N at the Σ11 (113)[1-10] symmetric tilt grain boundary in fcc Ag, one solute atom per 0.70 nm²; r2SCAN meta-GGA (remark: this method missed its lab check); solute trapping energy at the most stable trap site relative to an interstitial site in bulk Ag, negative if trapped: -0.36 eV